Computed values

formula & space group & case & theory & S (n_e = 10¹⁹ cm⁻³, T = 300 K, constant τ) [uV/K] & transport effective mass at an electron density of 10¹⁹ cm⁻³ and 300 K [m₀] & electron Fermi-surface complexity factor (carrier density 10¹⁹ cm⁻³, T = 300 K) & power factor S²σ at optimal electron doping at room temperature for a relaxation time of 10 fs [μW/(cm K²)] & maximum n-type power factor along the best axis at room temperature (τ = 10 fs) [μW/(cm K²)] & n-type power factor anisotropy at room temperature (best-axis peak over worst-axis value at the same doping) \\
\hline
wurtz-stannite Cu2ZnSiS4 & - & temperature: 300, bands: hse06, doping: 19 & Boltzmann transport at a constant relaxation time (r2SCAN's bands fitted to HSE06's, with spin-orbit coupling) & -146 & 0.28 & 0.9 & 2.1 & 3.1 & 2.1 \\
chalcopyrite CuBS2 & - & temperature: 300, bands: hse06, doping: 19 & Boltzmann transport at a constant relaxation time (r2SCAN's bands fitted to HSE06's, with spin-orbit coupling) & -192 & 0.42 & 1.0 & 2.7 & 3.0 & 1.4 \\
GaS2 & P-1 & temperature: 300, bands: hse06, doping: 19 & Boltzmann transport at a constant relaxation time (r2SCAN's bands fitted to HSE06's, with spin-orbit coupling) & -351 & 0.54 & 4.7 & 20.0 & 59.1 & 90.2 \\